Q: What does GFN1-xTB (tight binding) give for a sheet of Nb4Se5S3 (remark: doubtful: the cell and its end members may not have kept one structure)?
A: The mixing energy relative to isostructural NbS₂ and NbSe₂ sheets is -12.02 meV per atom.